Relaxed structures from a DFT study of CH3OH adsorbed on Ir(211) precovered with 1.8 CH2CHCH2 per nm²

They can include metastable forms and reference structures, such as a clean host or a free molecule. Learned potentials proposed many of the starting structures, and made any amorphous part.

A slab (C7H14Ir72O), relaxed in rev-vdW-DF2 with the first 36 atoms held:
94
Lattice="10.5678 0 0 -2.1136 10.3543 0 0 0 25" pbc="T T F"
Ir 9.511 0.863 6
Ir 7.397 2.589 6
Ir 5.284 4.314 6
Ir 3.17 6.04 6
Ir 1.057 7.766 6
Ir -1.057 9.492 6
Ir 3.523 0 6.788
Ir 1.409 1.726 6.788
Ir -0.705 3.451 6.788
Ir 7.75 5.177 6.788
Ir 5.636 6.903 6.788
Ir 3.523 8.629 6.788
Ir 5.988 0.863 7.575
Ir 3.875 2.589 7.575
Ir 1.761 4.314 7.575
Ir -0.352 6.04 7.575
Ir 8.102 7.766 7.575
Ir 5.988 9.492 7.575
Ir 0 0 8.363
Ir 8.454 1.726 8.363
Ir 6.341 3.451 8.363
Ir 4.227 5.177 8.363
Ir 2.114 6.903 8.363
Ir 0 8.629 8.363
Ir 2.466 0.863 9.151
Ir 0.352 2.589 9.151
Ir 8.806 4.314 9.151
Ir 6.693 6.04 9.151
Ir 4.579 7.766 9.151
Ir 2.466 9.492 9.151
Ir 7.045 0 9.938
Ir 4.932 1.726 9.938
Ir 2.818 3.451 9.938
Ir 0.705 5.177 9.938
Ir -1.409 6.903 9.938
Ir 7.045 8.629 9.938
Ir 9.492 0.843 10.712
Ir 7.38 2.569 10.715
Ir 5.265 4.292 10.715
Ir 3.149 6.023 10.707
Ir 1.042 7.746 10.713
Ir -1.074 9.471 10.717
Ir 1.392 1.704 11.457
Ir 9.845 3.432 11.457
Ir 7.733 5.16 11.458
Ir 5.616 6.88 11.463
Ir 3.508 8.614 11.455
Ir 1.391 10.337 11.463
Ir 5.993 0.876 12.271
Ir 3.896 2.581 12.302
Ir 1.781 4.317 12.27
Ir -0.364 6.067 12.277
Ir 8.11 7.776 12.279
Ir 6.017 9.503 12.297
Ir 0.003 0.009 13.123
Ir 8.46 1.736 13.118
Ir 6.353 3.458 13.133
Ir 4.233 5.189 13.089
Ir 2.122 6.917 13.143
Ir 0.008 8.642 13.122
Ir 2.435 0.868 13.777
Ir 0.353 2.581 13.774
Ir 8.79 4.302 13.775
Ir 6.679 6.018 13.777
Ir 4.565 7.764 13.786
Ir 2.447 9.47 13.77
Ir 0.642 5.099 14.486
Ir 4.853 10.289 14.535
Ir 4.889 1.672 14.576
Ir 2.74 3.437 14.553
Ir 9.153 6.828 14.568
Ir 6.981 8.565 14.551
H 4.49 4.961 15.658
O 3.807 4.528 16.238
H 2.709 6.325 16.294
H -0.177 8.446 16.352
H 8.329 9.929 16.428
C 7.116 0.772 16.456
C 6.054 1.794 16.471
H 6.371 2.842 16.52
C -0.811 7.559 16.464
C 7.671 9.05 16.474
H 8.127 1.178 16.589
C 8.34 7.764 16.608
C 4.684 1.481 16.714
H 4.418 0.456 16.993
C 3.119 5.566 16.981
H 4.032 2.256 17.119
H -0.366 6.754 17.056
H 7.757 6.954 17.054
H 6.809 9.194 17.134
H 4.81 10.282 17.139
H 2.306 5.072 17.526
H 3.828 6.026 17.686

A slab (C7H14Ir72O), relaxed in rev-vdW-DF2 with the first 36 atoms held:
94
Lattice="10.5678 0 0 -2.1136 10.3543 0 0 0 25" pbc="T T F"
Ir 9.511 0.863 6
Ir 7.397 2.589 6
Ir 5.284 4.314 6
Ir 3.17 6.04 6
Ir 1.057 7.766 6
Ir -1.057 9.492 6
Ir 3.523 0 6.788
Ir 1.409 1.726 6.788
Ir -0.705 3.451 6.788
Ir 7.75 5.177 6.788
Ir 5.636 6.903 6.788
Ir 3.523 8.629 6.788
Ir 5.988 0.863 7.575
Ir 3.875 2.589 7.575
Ir 1.761 4.314 7.575
Ir -0.352 6.04 7.575
Ir 8.102 7.766 7.575
Ir 5.988 9.492 7.575
Ir 0 0 8.363
Ir 8.454 1.726 8.363
Ir 6.341 3.451 8.363
Ir 4.227 5.177 8.363
Ir 2.114 6.903 8.363
Ir 0 8.629 8.363
Ir 2.466 0.863 9.151
Ir 0.352 2.589 9.151
Ir 8.806 4.314 9.151
Ir 6.693 6.04 9.151
Ir 4.579 7.766 9.151
Ir 2.466 9.492 9.151
Ir 7.045 0 9.938
Ir 4.932 1.726 9.938
Ir 2.818 3.451 9.938
Ir 0.705 5.177 9.938
Ir -1.409 6.903 9.938
Ir 7.045 8.629 9.938
Ir 9.497 0.837 10.714
Ir 7.383 2.568 10.717
Ir 5.263 4.298 10.712
Ir 3.158 6.017 10.711
Ir 1.04 7.746 10.718
Ir -1.079 9.472 10.714
Ir 1.395 1.708 11.456
Ir 9.848 3.429 11.455
Ir 7.734 5.156 11.453
Ir 5.623 6.888 11.455
Ir 3.505 8.61 11.454
Ir 1.392 10.332 11.458
Ir 6 0.872 12.274
Ir 3.903 2.583 12.279
Ir 1.752 4.341 12.281
Ir -0.345 6.054 12.274
Ir 8.12 7.77 12.309
Ir 5.987 9.509 12.31
Ir 0.012 0.014 13.137
Ir 8.466 1.73 13.117
Ir 6.344 3.46 13.12
Ir 4.237 5.189 13.142
Ir 2.123 6.908 13.122
Ir 0.004 8.641 13.119
Ir 2.454 0.849 13.776
Ir 0.342 2.573 13.775
Ir 8.797 4.296 13.765
Ir 6.682 6.01 13.764
Ir 4.554 7.746 13.774
Ir 2.452 9.479 13.769
Ir 2.76 3.38 14.487
Ir 6.994 8.545 14.531
Ir 4.855 1.699 14.561
Ir 0.686 5.094 14.557
Ir 9.107 6.856 14.552
Ir 4.898 10.296 14.559
H 8.118 1.745 16.222
H 6.136 3.278 16.328
H -0.023 8.323 16.296
C 7.491 0.862 16.399
C 5.461 2.422 16.448
H 1.897 6.686 16.362
C -0.75 7.512 16.425
C 1.198 5.846 16.459
H 5.555 6.244 16.532
H 5.531 8.532 16.548
C 6.075 1.122 16.59
C -0.204 6.18 16.592
O 6.423 8.155 16.737
H 7.957 0.161 17.102
H 5.486 0.348 17.09
H 4.59 2.622 17.081
H 1.564 5.035 17.097
H -0.846 5.43 17.064
H -1.59 7.788 17.071
H 7.221 6.308 17.176
C 6.239 6.792 17.2
H 5.85 6.818 18.228

A slab (C7H14Ir72O), relaxed in rev-vdW-DF2 with the first 36 atoms held:
94
Lattice="10.5678 0 0 -2.1136 10.3543 0 0 0 25" pbc="T T F"
Ir 9.511 0.863 6
Ir 7.397 2.589 6
Ir 5.284 4.314 6
Ir 3.17 6.04 6
Ir 1.057 7.766 6
Ir -1.057 9.492 6
Ir 3.523 0 6.788
Ir 1.409 1.726 6.788
Ir -0.705 3.451 6.788
Ir 7.75 5.177 6.788
Ir 5.636 6.903 6.788
Ir 3.523 8.629 6.788
Ir 5.988 0.863 7.575
Ir 3.875 2.589 7.575
Ir 1.761 4.314 7.575
Ir -0.352 6.04 7.575
Ir 8.102 7.766 7.575
Ir 5.988 9.492 7.575
Ir 0 0 8.363
Ir 8.454 1.726 8.363
Ir 6.341 3.451 8.363
Ir 4.227 5.177 8.363
Ir 2.114 6.903 8.363
Ir 0 8.629 8.363
Ir 2.466 0.863 9.151
Ir 0.352 2.589 9.151
Ir 8.806 4.314 9.151
Ir 6.693 6.04 9.151
Ir 4.579 7.766 9.151
Ir 2.466 9.492 9.151
Ir 7.045 0 9.938
Ir 4.932 1.726 9.938
Ir 2.818 3.451 9.938
Ir 0.705 5.177 9.938
Ir -1.409 6.903 9.938
Ir 7.045 8.629 9.938
Ir 9.494 0.839 10.712
Ir 7.381 2.569 10.718
Ir 5.264 4.298 10.712
Ir 3.157 6.019 10.713
Ir 1.042 7.745 10.721
Ir -1.076 9.47 10.714
Ir 1.396 1.71 11.454
Ir 9.846 3.429 11.458
Ir 7.734 5.16 11.459
Ir 5.623 6.884 11.456
Ir 3.508 8.611 11.459
Ir 1.389 10.332 11.459
Ir 5.996 0.879 12.277
Ir 3.9 2.585 12.276
Ir 1.75 4.338 12.272
Ir -0.337 6.048 12.28
Ir 8.113 7.78 12.3
Ir 5.998 9.502 12.308
Ir 0.017 0.02 13.114
Ir 8.461 1.736 13.134
Ir 6.339 3.466 13.118
Ir 4.238 5.194 13.145
Ir 2.129 6.909 13.122
Ir 0.002 8.631 13.145
Ir 2.454 0.852 13.775
Ir 0.344 2.578 13.773
Ir 8.785 4.289 13.764
Ir 6.68 6.027 13.778
Ir 4.57 7.75 13.778
Ir 2.451 9.473 13.767
Ir 2.761 3.384 14.482
Ir 7.022 8.604 14.537
Ir 4.864 10.279 14.541
Ir 4.858 1.706 14.572
Ir 0.702 5.117 14.582
Ir 9.094 6.798 14.551
H 6.139 3.243 16.395
H -1.206 9.973 16.369
C 7.2 0.671 16.493
H 10.045 0.674 16.484
H 7.928 1.494 16.498
C 5.375 2.463 16.491
C 1.395 5.703 16.522
H 1.874 6.686 16.461
C 5.81 1.102 16.618
C -0.025 5.628 16.642
C -0.909 6.81 16.587
O 7.499 9.024 16.669
H -0.376 7.748 16.816
H 7.972 8.201 16.911
C 8.412 10.137 16.899
H 5.109 0.377 17.041
H 4.485 2.765 17.049
H -0.469 4.705 17.027
H 2.004 4.927 16.993
H 5.377 10.189 17.14
H 8.778 6.664 17.24
H -2.001 10.243 17.983

A slab (C7H14Ir72O), relaxed in rev-vdW-DF2 with the first 36 atoms held:
94
Lattice="10.5678 0 0 -2.1136 10.3543 0 0 0 25" pbc="T T F"
Ir 9.511 0.863 6
Ir 7.397 2.589 6
Ir 5.284 4.314 6
Ir 3.17 6.04 6
Ir 1.057 7.766 6
Ir -1.057 9.492 6
Ir 3.523 0 6.788
Ir 1.409 1.726 6.788
Ir -0.705 3.451 6.788
Ir 7.75 5.177 6.788
Ir 5.636 6.903 6.788
Ir 3.523 8.629 6.788
Ir 5.988 0.863 7.575
Ir 3.875 2.589 7.575
Ir 1.761 4.314 7.575
Ir -0.352 6.04 7.575
Ir 8.102 7.766 7.575
Ir 5.988 9.492 7.575
Ir 0 0 8.363
Ir 8.454 1.726 8.363
Ir 6.341 3.451 8.363
Ir 4.227 5.177 8.363
Ir 2.114 6.903 8.363
Ir 0 8.629 8.363
Ir 2.466 0.863 9.151
Ir 0.352 2.589 9.151
Ir 8.806 4.314 9.151
Ir 6.693 6.04 9.151
Ir 4.579 7.766 9.151
Ir 2.466 9.492 9.151
Ir 7.045 0 9.938
Ir 4.932 1.726 9.938
Ir 2.818 3.451 9.938
Ir 0.705 5.177 9.938
Ir -1.409 6.903 9.938
Ir 7.045 8.629 9.938
Ir 9.496 0.841 10.719
Ir 7.379 2.563 10.712
Ir 5.265 4.291 10.714
Ir 3.154 6.021 10.72
Ir 1.041 7.751 10.713
Ir -1.068 9.473 10.712
Ir 1.396 1.703 11.461
Ir 9.85 3.434 11.454
Ir 7.729 5.153 11.459
Ir 5.623 6.887 11.455
Ir 3.504 8.61 11.462
Ir 1.397 10.34 11.458
Ir 6.006 0.861 12.314
Ir 3.869 2.607 12.312
Ir 1.775 4.322 12.273
Ir -0.338 6.055 12.258
Ir 8.114 7.782 12.258
Ir 5.994 9.507 12.278
Ir 0.009 0 13.133
Ir 8.469 1.734 13.132
Ir 6.357 3.464 13.08
Ir 4.232 5.191 13.139
Ir 2.115 6.912 13.132
Ir 0.004 8.63 13.147
Ir 2.464 0.83 13.778
Ir 0.33 2.571 13.766
Ir 8.808 4.305 13.775
Ir 6.684 6.033 13.782
Ir 4.569 7.743 13.769
Ir 2.438 9.49 13.777
Ir 0.628 5.104 14.537
Ir 9.103 6.83 14.495
Ir 6.993 8.532 14.538
Ir 4.904 1.673 14.553
Ir 2.757 3.398 14.579
Ir 4.892 10.299 14.587
H 5.651 3.955 15.557
H 7.731 2.99 16.169
O 5.638 3.212 16.218
H 8.62 0.928 16.544
C 2.554 4.573 16.495
C 1.331 5.393 16.493
C 7.123 9.185 16.525
C 6.12 10.259 16.503
H 3.508 5.108 16.555
C 2.551 3.163 16.713
H 1.507 6.464 16.659
H 8.146 9.529 16.73
C 4.723 10.041 16.713
C 6.921 3.211 16.884
H 1.607 2.673 16.968
H 4.386 9.031 16.968
H 3.445 2.7 17.131
H 0.532 5.009 17.146
H 6.85 8.32 17.148
H 6.231 0.48 17.154
H 7.091 4.199 17.335
H 6.878 2.448 17.669

A slab (C7H14Ir72O), relaxed in rev-vdW-DF2 with the first 36 atoms held:
94
Lattice="10.5678 0 0 -2.1136 10.3543 0 0 0 25" pbc="T T F"
Ir 9.511 0.863 6
Ir 7.397 2.589 6
Ir 5.284 4.314 6
Ir 3.17 6.04 6
Ir 1.057 7.766 6
Ir -1.057 9.492 6
Ir 3.523 0 6.788
Ir 1.409 1.726 6.788
Ir -0.705 3.451 6.788
Ir 7.75 5.177 6.788
Ir 5.636 6.903 6.788
Ir 3.523 8.629 6.788
Ir 5.988 0.863 7.575
Ir 3.875 2.589 7.575
Ir 1.761 4.314 7.575
Ir -0.352 6.04 7.575
Ir 8.102 7.766 7.575
Ir 5.988 9.492 7.575
Ir 0 0 8.363
Ir 8.454 1.726 8.363
Ir 6.341 3.451 8.363
Ir 4.227 5.177 8.363
Ir 2.114 6.903 8.363
Ir 0 8.629 8.363
Ir 2.466 0.863 9.151
Ir 0.352 2.589 9.151
Ir 8.806 4.314 9.151
Ir 6.693 6.04 9.151
Ir 4.579 7.766 9.151
Ir 2.466 9.492 9.151
Ir 7.045 0 9.938
Ir 4.932 1.726 9.938
Ir 2.818 3.451 9.938
Ir 0.705 5.177 9.938
Ir -1.409 6.903 9.938
Ir 7.045 8.629 9.938
Ir 9.493 0.841 10.719
Ir 7.383 2.565 10.716
Ir 5.267 4.294 10.713
Ir 3.153 6.022 10.715
Ir 1.047 7.744 10.718
Ir -1.073 9.47 10.716
Ir 1.391 1.698 11.458
Ir 9.852 3.436 11.456
Ir 7.735 5.152 11.456
Ir 5.622 6.888 11.459
Ir 3.514 8.607 11.46
Ir 1.398 10.336 11.456
Ir 6 0.869 12.272
Ir 3.878 2.607 12.287
Ir 1.774 4.315 12.279
Ir -0.364 6.065 12.279
Ir 8.113 7.779 12.274
Ir 5.984 9.517 12.312
Ir 0.005 0.005 13.13
Ir 8.467 1.734 13.127
Ir 6.347 3.455 13.13
Ir 4.242 5.184 13.121
Ir 0.013 8.646 13.12
Ir 2.123 6.911 13.157
Ir 2.464 0.856 13.78
Ir 0.343 2.571 13.772
Ir 8.793 4.281 13.768
Ir 6.695 6.013 13.773
Ir 4.579 7.731 13.779
Ir 2.448 9.468 13.768
Ir 4.88 1.642 14.532
Ir 2.77 3.432 14.535
Ir 0.647 5.09 14.484
Ir 7.005 8.518 14.54
Ir 9.167 6.856 14.575
Ir 4.887 10.306 14.588
H -0.569 8.782 16.308
C 5.681 1.989 16.446
C -1.45 8.137 16.399
C 6.869 1.104 16.475
H 4.456 5.501 16.471
C 7.81 8.806 16.465
H 7.849 1.582 16.571
H 5.952 3.053 16.551
O 3.152 3.851 16.677
H 2.717 5.856 16.681
C -1.256 6.758 16.719
H 7.869 9.886 16.661
C 4.637 10.056 16.713
H 3.898 3.254 16.885
H 3.649 9.647 16.947
C 3.542 5.213 17.012
H 8.48 6.183 17.139
H -0.266 6.435 17.053
H 7.103 8.301 17.144
H 4.922 1.672 17.188
H 5.47 9.525 17.17
H 3.679 5.28 18.101
